Within r²SCAN+rVV10, the (310) surface of MgCd4Te5 in I-4 is found to have an E_surf of 0.49 J/m².

Within HSE06, LaMn3Rh4O12 in Im-3 is found to have an average volume per atom of 10.5 Å3/atom.

orthorhombic CaRh2Sn4 in Pnma was studied in r2SCAN, where its G equals 43 GPa and its elastic modulus (E) equals 113 GPa.

Within r2SCAN, tetragonal CaCu12 in I4/mmm is found to have a K0 of 124 GPa.

Within r2SCAN, a (0001) slab of hexagonal CaRu6P4 in P-6m2 is found to have a N2 adsorption energy ΔE_ads in the molecular state from r2SCAN of -1.56 eV.

Within r²SCAN+U, triclinic Y7Mn8VTe8O48 in P-1 is found to have an average volume per atom of 12.2 Å3/atom.

orthorhombic Gd7Pt2Te2 in Imm2 was studied in r²SCAN+rVV10, where its average volume per atom equals 27.9 Å3/atom.

cubic CaHf3N4 in Pm-3m was studied in r2SCAN, where its average volume per atom equals 12.0 Å3/atom.

Within r2SCAN, RuTa3S8 in Imm2 is found to have a G of 24 GPa and an elastic modulus (E) of 59 GPa.

Zr3Ni2Zn9 in Immm was studied in r2SCAN, where its net magnetic moment μ equals 0.00 μB/atom.

The (103) surface of CeCo2As2 in I4/mmm was studied in RPBE, where its Ead of N using RPBE equals 0.36 eV.

tetragonal Tl2Ag2TiS4 in P4_2/mcm was studied in r²SCAN+rVV10, where its G equals 8 GPa and its elastic modulus (E) equals 21 GPa.